Computed values

* SrZnAsF (space group No. 129): a fit to the RPA's screening (on r2SCAN's bands) inverse screening radius 1.25 Å⁻¹
* Re2FeSi (space group Imm2): r2SCAN formation energy -0.10 eV atom⁻¹
* HgZnGeS₄ (space group No. 82): r2SCAN net magnetization 0.00 μB per atom
* Pd₁₃Ge₂ (space group No. 12): r2SCAN formation energy -0.21 eV atom⁻¹
* Cu₂MgSiSe₄ (space group No. 31): r2SCAN mass density 4.68 g/cc, formation energy with respect to competing phases 14 meV atom⁻¹, cohesion energy 3.68 eV atom⁻¹; vs observed: density = 4.676 g/cm³ (orthorhombic, single crystal, calculated from X-ray cell)
* BaSr₃Zr₄O₁₂ (space group No. 6), (010) surface plane: r2SCAN (remark: from the mean of two faces 1.8 eV apart) depth of the conduction band minimum below the vacuum level in semilocal DFT 0.83 eV, semilocal ionization energy 4.96 eV
* Sc₅Ga₂Sb₂ (space group No. 64): r2SCAN (remark: the magnetic order is undecided) max. atomic moment 0.17 μB, μ_0M 0.05 T, magnitude of the spin polarisation P at the Fermi energy 53 %, E(lowest non-FM order) − E(FM) 1 meV per magnetic atom
* CaPdTeO6 (space group P-31c): r2SCAN+U, scaled to measurement (remark: relaxed in a mixed state, so perhaps too high) r²SCAN+U emission energy E_em of Mn²⁺ 2.52 eV
* RbYMnWO₆ (space group No. 4): r2SCAN+U mass density 5.97 g/cc, formation energy with respect to competing phases 27 meV atom⁻¹
* zinc-blende CdS: evGW0 calculated VBM–CBM gap 2.50 eV; vs observed: band gap = 2.4 eV (zincblende, 300 K, direct)
* PuTe₃ (space group No. 63): r2SCAN+rVV10 (remark: the magnetic order is undecided) net magnetization 1.21 μB per atom
* La₃ZnO₆ (space group No. 36): r2SCAN net magnetization 0.10 μB per atom
* VS3 (space group P21/m), (001) surface: r2SCAN+D4 ionization potential (IP) 5.19 eV
* wurtzite InSb (space group P63mc), Fe on In's site: the study of a defect (r2SCAN+rVV10, against HSE06's band edges) defect formation energy (DFE) with E_F at the center of the band gap, under defect-favoring growth conditions 1.30 eV
* AuSn₃ (space group No. 121): r2SCAN+rVV10 elongation of the Wulff polyhedron 1, particle flatness (Wulff model) 1.06, percentage area of the main crystallographic form in the equilibrium habit 34 %, weighted surface energy γ̄ (Wulff shape) 0.606 J m-2, nanoparticle formation energy (size 5 nm) 0.130 eV atom⁻¹, Wulff shape sphericity Ψ 0.97
* K₃BiO₄ (space group No. 2): r2SCAN+rVV10 incompressibility 40 GPa
* EuPd₃B (space group No. 221): r2SCAN+rVV10 mass density 9.95 g/cc, formation energy with respect to competing phases 138 meV atom⁻¹, cohesion energy 4.92 eV atom⁻¹, electronic DOS g(E_F) 1.05 per eV per atom
* Bi₂OSe₂ (space group No. 129): vdW-DF3-opt2 V/N 24.2 Å3/atom
* TlSe-type TlInSe₂: HSE06 calculated VBM–CBM gap 1.11 eV; vs observed: band gap = 1.1 eV
* milotaite (PdSbSe): r2SCAN+rVV10 shear modulus G 37 GPa, Young's modulus 99 GPa
* Sc₃Zr₂Sb₃ (space group No. 193): r2SCAN mass density 6.20 g/cc, formation energy with respect to competing phases -4 meV atom⁻¹, cohesion energy 4.81 eV atom⁻¹, electronic DOS g(E_F) 0.52 per eV per atom
* CrB-type SrGe, (010) surface plane: RPBE DFT-RPBE adsorption energy E_ads of H -0.01 eV
* ThFe2Ge2 (space group I4/mmm): r2SCAN V/N 17.6 Å3/atom
* α-GaO(OH), start: r²SCAN: GW (G₀W₀@r2SCAN) calculated VBM–CBM gap 6.33 eV; vs observed: GaO(OH) (α, orthorhombic, Pnma): optical gap = 5.27 eV (direct allowed, sol-gel film on quartz annealed at 300 C, UV-VIS absorption)